Computed values

Q: What does RPBE//rev-vdW-DF2 give for HI* + F* → HF* + I* on Ru(0001) (11.8 F/nm² precoverage) (slab cell with a surface area of 1.02 nm²) (remark: not checked against measurements; an adsorbed state may be short-lived)?
A: The energy of reaction with all species adsorbed separately is -1.98 eV.

Q: What does PBEsol on HSE06 geometries give for Na on Mg's site next to interstitial H in MgO (space group Fm-3m) (charge -1, spin 1/2, about C3v symmetry, nucleus: O with 1 H at 1.95 Å, 5 Mg at 1.98 to 2.17 Å and 1 Na at 2.30 Å, 1.95 Å from the atom with the most spin, mean of 3 alike) (remark: this charge is never the stable one)?
A: The ¹⁷O A_iso is -76.1 MHz, the anisotropic ¹⁷O hyperfine coupling constant b (A∥ = a + 2b) is -17.9 MHz, the quadrupolar coupling constant χ of oxygen-17 is 1.19 MHz and the spin density integrated over the atom's Voronoi cell is 0.112 electrons.

Q: What does LAK on r2SCAN+rVV10 geometries give for 2H-WS2 (space group P63/mmc) with V replacing 3.12% of the W atoms (5.7×10²⁰ cm⁻³) (layered crystal in bulk form, neutral dopant superlattice, r2SCAN+rVV10 cell parameters of the undoped host, SOC excluded) (remark: not checked against measurements)?
A: The root-mean-square matrix element for hole scattering by dopants, multiplied by the cell volume, at wavevector transfer 0.57 Å⁻¹ and 0.52 eV from the band edge is 96 eV Å³.

Task: estimate the HSE06 hybrid DFT result for extra O atom at an interstitial site near the amorphous Al2O3/amorphous InGa3Zn2O8 interface (0.8 Å into the amorphous InGa3Zn2O8 from interface 1, bonded to 1 O + 1 Zn at charge +1, bonded to 1 Al + 1 Ga + 1 Zn at charge -2, Fermi level at the VBM of amorphous InGa3Zn2O8, against O2 molecules) (remark: one site in one model; not checked against measurements).
Answer: E^f (q = +1) -0.72 eV and E^f (q = 0) 0.97 eV

Task: estimate the r2SCAN on HSE06 geometries result for the complex formed by a P-for-Si substitution and a F-for-O substitution in Si2N2O (space group Cmc21, No. 36) (charge +1, spin 1/2, about C1 symmetry, nucleus: O with 2 Si at 1.61 to 1.63 Å, 4.11 Å from the atom with the most spin).
Answer: quadrupolar coupling constant χ of oxygen-17 -5.29 MHz and spin density integrated over the atom's Voronoi cell 0.007 electrons

Task: estimate the LAK on r2SCAN geometries result for heavily germanium-doped BP (F-43m, 2.7×10²¹ dopant atoms/cm³ on 6.25% of the boron sites) (neutral dopants in a periodic supercell, undoped r2SCAN lattice parameters, without SOC) (remark: not checked against measurements).
Answer: Fermi level referenced to the CBM in the charged, jellium-compensated undoped cell with as many conduction electrons 0.462 eV

Task: estimate the HSE06-D3(BJ)//r2SCAN+rVV10 result for the etch step (*C)3Si• + Cl2(g) → (*C)3SiCl + Cl(g) (the dangling bond taking Cl from Cl2) on 4H-SiC(0001) slab whose top-layer Si atoms are each capped with a single H (A_cell = 0.98 nm²) (remark: not checked against measurements; its electronic state is in doubt; on the hexagonally stacked one of this polytype's two terraces; without the halogen atom's spin-orbit coupling).
Answer: reaction energy from separated reactants to adsorbed products -2.58 eV

Task: estimate the harmonic transition-state theory on rev-vdW-DF2 result for CH2* + NH* formation from CH2NH* on the (210) plane of HfSi with a terminating Si layer (unit cell edges b < c < a) (remark: this method missed its lab check on barriers).
Answer: 200 °C forward rate constant, log10(k/s⁻¹) 1.5, 300 °C forward rate constant, log10(k/s⁻¹) 3.7, 400 °C forward rate constant, log10(k/s⁻¹) 5.2, log10 kb (s⁻¹ per site, unit coverages) at 300 °C -7.1 and base-10 logarithm of the reactive sticking coefficient at 300 °C 0.0

Task: estimate the r2SCAN with semicore states result for an O atom (bonded to 1 In and 3 Zn at 1.90 to 2.17 Å) in amorphous ternary oxide containing indium and zinc in a mole ratio of 1 to 3 (defect-free, melt-quenched sample 5) (remark: such values missed their lab check; a learned potential made the glass).
Answer: ¹⁷O quadrupole coupling constant (C_Q) 1.05 MHz

Q: What does DFT-LDA give for Ge/Sn co-substituted Pca2₁ ZrO2 (Ge on 6.25% of cation sites, Sn on 6.25% of cation sites) (zero stress, single Zr28Ge2Sn2O64 SQS, homogeneous polarization switching via Pbcm, O ions crossing the cation planes) (remark: not checked against measurements)?
A: The energy barrier for polarization reversal is 133.1 meV per formula unit, the energy difference between the reversed and initial states at fixed dopant positions is 0.1 meV per formula unit and the Ps = ΔP/2 along the c axis is 78.4 μC cm⁻².

Task: estimate the RPBE//r2SCAN+rVV10 result for the reaction NH2(g) + H* → NH3(g) (abstraction by a radical) at a surface N adatom on H-covered InN(0001) surface with (2×2) periodicity and N adatoms (in-plane supercell area 1.30 nm²) (remark: not checked against measurements; the surface has already gained unpaired spins).
Answer: E_ads of the unreacted molecule (negative = bound) -0.83 eV

Q: What does DFT (PBEsol) give for the band of the wag of SiH2 bonded to C and Si (mixed with the Si-C stretch of CH3 bonded to Si; rock of CH3 bonded to Si; one mode per cell) at the reacting site after the step SiH3CH3(g) → SiH2CH3* + H* (at the two atoms of one dimer (bare Si and bare Si)) on clean Si0.5Ge0.5(001)-2×1 slab (2.5 nm² per periodic cell) (remark: not checked against measurements; the product may have lower forms; rough, from few k-points)?
A: The infrared intensity per cell, sum of the two in-plane polarizations is 22 km/mol.

Q: What does HSE06 hybrid DFT give for near-interface N_O in an a-HfO2/a-InGa3Zn2O8 stack (distance to interface 1 = 5.5 Å, in a-HfO2, Hf coordination number 4) (remark: one site in one model; shallow levels aren't counted; includes a wider rearrangement of the stack; a more oxidized form may be more stable)?
A: The stable charge state at the a-InGa3Zn2O8 VBM is 5 e and the equilibrium defect charge in the n-type limit, EF = EC of amorphous InGa3Zn2O8 is -1 e.

Task: estimate the r2SCAN+rVV10 result for a gain peak (mostly the symmetric stretch of H bonded to Mo and Si) in the infrared difference spectrum (after less before, reacting groups only, field normal to the surface, 20 cm-1 line width) of the step Si2H6 → SiH3* + SiH3* on pristine Mo(110) slab (1.1 nm² per periodic cell) (remark: not checked against measurements; the product may have lower forms).
Answer: per-cell gain in infrared absorption intensity, given as that of one equally tall line 34 km/mol

Q: What does ωB97X-D3(BJ) give for gaseous TeCl(OSiMe3)⁺ (doublet, cation of: chloro(trimethylsiloxo)tellurium)?
A: The zero-point vibrational energy (ZPVE) is 3.186 eV.

Q: What does ωB97X-D3(BJ) give for the product complex for the gas-phase ligand-exchange reaction TaH3(CH3O)2 + AlH3 → TaH4(CH3O) + AlH2(CH3O) (singlet state)?
A: The Al-O bond distance (bond that forms during the reaction) is 1.85 Å and the Mayer bond order for the aluminum–oxygen bond established in the course of the reaction is 0.61.